Computed values

According to r²SCAN, Sc$_{2}$Zn$_{17}$ (R$\bar{3}$m) has a wavelength (dip in reflectance) of 580 nm and a reflectance (dip in reflectance) of 56 %.
At the r²SCAN level, Y$_{2}$AcS$_{4}$ (Cmcm) shows a wavelength (dip in reflectance) of 660 nm and a reflectance (dip in reflectance) of 8 %.
At the r²SCAN level, CrFe (P4/nmm) shows a wavelength (dip in reflectance) of 460 nm and a reflectance (dip in reflectance) of 55 %.
According to r²SCAN, La$_{3}$Rh$_{2}$Si$_{4}$ (C2/m) has a wavelength (dip in reflectance) of 580 nm and a reflectance (dip in reflectance) of 42 %.
According to r²SCAN, Ta3Be2 (P4/mbm) has a wavelength (dip in reflectance) of 500 nm and a reflectance (dip in reflectance) of 39 %.
At the r²SCAN level, KLi$_{6}$RhO$_{6}$ (R$\bar{3}$m) shows a wavelength (dip in reflectance) of 450 nm and a reflectance (dip in reflectance) of 6 %.
At the r²SCAN level, IrAuSn4 (P4/mmm) shows a wavelength (dip in reflectance) of 440 nm and a reflectance (dip in reflectance) of 49 %.
According to r²SCAN, AgZn$_{6}$Al$_{5}$ (C2/m) has a wavelength (dip in reflectance) of 550 nm and a reflectance (dip in reflectance) of 78 %.
According to r²SCAN, MgPtSi (Pnma) has a wavelength (dip in reflectance) of 390 nm and a reflectance (dip in reflectance) of 33 %.
At the r²SCAN level, MgCo6Ge6 (P6/mmm) shows a wavelength (dip in reflectance) of 440 nm and a reflectance (dip in reflectance) of 40 %.
According to r²SCAN, Ta$_{4}$Ru$_{5}$Ga (P4/mmm) has a wavelength (dip in reflectance) of 740 nm and a reflectance (dip in reflectance) of 49 %.
At the r²SCAN level, Ba$_{4}$Zn$_{3}$Si$_{5}$ (P$\bar{6}$m2) shows a wavelength (dip in reflectance) of 390 nm and a reflectance (dip in reflectance) of 33 %.